Simulation summary

bare C54-TiSi2(001) versus amorphous HfO2 with 6.7 OH per nm², initial uptake of tetrakis(dimethylamido)hafnium after the inhibitor 3-hexyne (100 Pa; a layer with a one-molecule gap in each cell wherever it stays), precursor at 10 Pa / transition-state theory on rev-vdW-DF2//r2SCAN+rVV10 (no better than guessing on published processes) (remark: this method missed its lab check on sticking probabilities; first steps on ideal surfaces, not a film's selectivity; one patch of a glass that a learned potential made; the slab has a lower form; this approach missed its lab check on selectivity; uptake on TiSi2(001) is rough) / log₁₀ of the uptake selectivity ratio, TiSi₂(001) over HfO₂, at 150 °C: -6.4 / log₁₀ of the uptake selectivity ratio, TiSi₂(001) over HfO₂, at 250 °C: -7.3 / log₁₀ of the uptake selectivity ratio, TiSi₂(001) over HfO₂, at 350 °C: -7.7